Within harmonic transition-state theory on RPBE//rev-vdW-DF2, the reaction Si2Cl6* → SiCl2SiCl3* + Cl* on Si-terminated IrSi(011) (axes b < a < c) precovered with 3.8 PF3 per nm² (simulation cell of 1.57 nm² in the surface plane) (remark: the saddle has no imaginary mode on a rigid slab; the saddle is mainly another motion than the bond's breaking; may be too fast, as any rise to the separated fragments isn't counted; the reactant is unbound in this method, so this means little) is found to have a log10 of the forward rate coefficient in s⁻¹ at 200 °C of -10.2, a log10 of the forward rate coefficient in s⁻¹ at 300 °C of -6.3 and a log10 of the forward rate coefficient in s⁻¹ at 400 °C of -3.5.
The band of the rock of CH3 bonded to C (mixed with the bend of CH bonded to two C and Hf; the higher in wavenumber of 2 such; 2 modes per cell) at the reacting site after the step Si-H* + Hf(MeCp)2Me(OMe) → Si-Hf(MeCp)2(OMe)* + CH4 on H-saturated Si(100)-2×1 (two H per dimer, one on each Si) (lateral cell size 1.2 nm²) was studied in rev-vdW-DF2 (remark: the product may have lower forms), where its intensity-weighted ⟨ν̃_harm⟩ equals 1014 1/cm.
Within r²SCAN on HSE06 geometries, the Sr(Zr)-V(O) complex in monoclinic ZrO2 (charge -1, spin 1/2, on the O site with 3 Zr at a mean 2.09 Å, about C1 symmetry, nucleus: Zr with 7 O at 2.04 to 2.29 Å, 3.53 Å from the atom with the most spin) (remark: hardly checked against measurements for such a metal; the orbital term is left out, and may be large; the isotropic part lacks core polarization; in a test radical the isotropic part was over 25% off the all-electron value) is found to have a ⁹¹Zr anisotropic hyperfine coupling constant b (A∥ = a + 2b) of -0.70 MHz.
Within r²SCAN + Landauer transport, Zn at the (20-21)[1-210] symmetric tilt grain boundary in hcp Ru (substituted for Ru, areal solute concentration 1.39 atoms/nm²) (remark: this method missed its lab check on pure metals' clean boundaries; may not be converged) is found to have a change in specific resistance relative to the clean grain boundary of 0.087 fΩ m², a RA product of 0.554 fΩ m², a mean electron reflectivity of 45.4 % and a Landauer G/A of 0.8198 ×10¹⁵ S/m².
Within r²SCAN, the V(Si)-F(i) complex in 4H-SiC (at the k site of Si, total magnetic moment 2 μ_B for q = -1 and 1 μ_B for q = -2) (remark: the spin is unsure) is found to have a total mass-weighted distortion ΔQ (-1/-2) of 1.04 amu^½ Å and a ΔR_max between charge states -1 and -2 of 0.18 Å.
Within rev-vdW-DF2, the inward-diffusion transition state of F at the stepped Rh(211) surface (F coverage 1.4 atoms/nm², between the most stable surface site and the most stable subsurface site up to 2.15 Å deep) (remark: the saddle leads to a state with a displaced host atom) is found to have a maximum atomic displacement d_max in the host of 1.52 Å and a host deformation energy of 1.99 eV.
Within PBEsol ΔSCF on r²SCAN+rVV10 geometries, a C atom (bonded to 2 H, O and C) of intact adsorbed EtOH on bare α-Al2O3 (1-102) substrate (adsorbed at a surface density of 0.82 × 10¹⁴ per cm²) (remark: not checked against measurements) is found to have a C 1s core-level shift (CLS) vs. gas-phase EtOH C bonded to 2 H, O and C of -0.04 eV.
Within r²SCAN, F on O's site next to Ge on La's site in hexagonal La2O3 (P-3m1) (charge 0, on the O site with 4 La at 2.37 to 2.45 Å, atom: F with 3 La at 2.46 to 2.50 Å, 3 O at 2.81 to 3.09 Å and 1 Ge at 3.05 Å, part of the defect) is found to have a QTAIM atomic charge of F in the ground state of -0.83 e.